non-crystalline In–Ga–Zn oxide with [In]:[Ga]:[Zn] = 3:2:1, O atom (bonded to 1 In and 2 Ga; to 3 In and 1 Ga without the defect; 3.45 Å from the defect) at an O vacancy holding two H (charge 0; as two H on metals; the missing O was bonded to 2 In and 2 Ga; nearest metals Ga at 1.6 Å, Ga at 1.9 Å, In at 2.9 Å, In at 3.4 Å and In at 3.5 Å) by HSE06 on r2SCAN geometries (remark: such values missed their lab check; a learned potential made the glass; includes a lasting rearrangement of the glass) -> ¹⁷O quadrupole coupling constant (C_Q) 4.42 MHz
ZB InP, P<sub>In</sub>–P<sub>In</sub> pair, charge 0, C1 symmetry, local vibrational mode: the 2nd highest of 15 found about its light atoms by RPBE at r2SCAN's lattice (remark: further local modes may be missing) -> harmonic vibrational frequency (64-site supercell, single k-point) 385 cm⁻¹
layered hexagonal (held flat) AlN with Zn on 16.7% of the cation sites and Hf on 16.7% of the cation sites, clamped to the wurtzite phase's (0001) plane at -1% biaxial strain, one quasi-random Al32Zn8Hf8N48 cell by r²SCAN (remark: not checked against measurements) -> unit-cell edge length a 3.186 angstrom, c lattice parameter 4.707 angstrom
reactant complex of the gas-phase ligand exchange Cu(dmap)2 + BCl3 → Cu(dmap)Cl + BCl2OCH(CH2N(CH3)2)(CH3), doublet; dmap: 1-dimethylamino-2-propoxide by ωB97X-D3(BJ) -> S − S(separated reactants) at 298 K and 1 bar -197.9 J/(mol K), sum of Hirshfeld charges on the atoms of the first reactant 0.40 e, net spin population on the first reactant fragment 1.00